DFT results

formula  symmetry  case  functional  remark  result
platinum silicide  Pnma  Ge replacing Si (GeSi)  LAK + defect scattering theory  not checked against measurements; the crystal distorts easily, so it may depend on the cell  residual resistivity in the dilute limit (averaged over directions) 1.20 μΩ cm per at.%
surface reaction SiCl(CH₃)₃_ads → Si(CH₃)₃_ads + Cl_ads on single-crystal Mo(110)  -  -  RPBE//rev-vdW-DF2  -  energy of the transition state relative to the gas-phase reactant 0.81 eV
tetragonal (P42/nmc) ZrO₂ doped with 6.25 at.% Te (cation basis)  -  cell and ions relaxed to zero stress, single Zr₃₀Te₂O₆₄ SQS cell  r²SCAN+rVV10  this method missed its lab check  energy relative to the polar Pca21 phase 47.5 meV per formula unit
Si3Ge (P-4m2) with Ga on 2.08% of the Si sites (7.5×10²⁰ cm⁻³)  -  ordered alloy, periodic array of neutral dopants, site beside 2 Si and 2 Ge, at the undoped r2SCAN lattice, site symmetry mm2, no spin-orbit coupling  TASK on r²SCAN geometries  not checked against measurements; another form is close in energy, and other methods may prefer it  number of free holes per dopant 1
amorphous HfO2 with 6.7 OH per nm²  -  reaction [C5H7O2]* + Hf(OtBu)4 → OtBu* + [C5H7O2]Hf(OtBu)3* (Hf(OtBu)4 = tetrakis(tert-butoxo)hafnium) at a full inhibitor layer of acetylacetone (enol) (bound by Hacac + OH* → C5H7O2* + H2O; 3.3 per nm²), less one molecule per cell,, 1.19 nm² cell  optB88-vdW//r²SCAN+rVV10  not checked against measurements; an unconfirmed saddle; crowded by its periodic images; one patch of a glass that a learned potential made  activation barrier (from the adsorbed state) 1.84 eV
indium phosphide  -  C replacing P (CP)  DD-RSH-CAM  this method missed its lab check  highest stable charge 0.00 e; lowest stable charge -1 e
cubic diamond (carbon)  -  vacancy (VC), charge-state-specific ground-state geometry  DFT-HSE06  the spin is unsure  transition level above the valence band top at a hydrostatic volume change of -1.5% (0/-1) 2.242 eV; transition level above the valence band top at a hydrostatic volume change of +1.5% (0/-1) 2.255 eV; transition level above the valence band top at -2% biaxial strain in the (001) plane in the most favourable orientation (0/-1) 2.232 eV; transition level above the valence band top at +2% biaxial strain in the (001) plane in the most favourable orientation (0/-1) 2.144 eV; transition level above the valence band top at -1% strain under uniaxial stress along [110] in the most favourable orientation (0/-1) 2.219 eV; transition level above the valence band top at +1% strain under uniaxial stress along [110] in the most favourable orientation (0/-1) 2.224 eV
isolated MgO(110) slab of 7 cation planes built from the B1 (Fm-3m) phase  -  clean slab  r²SCAN+rVV10  not checked against measurements; the k-mesh can miss a band edge  electron affinity (from the bulk band edge, mean of both faces) 0.15 eV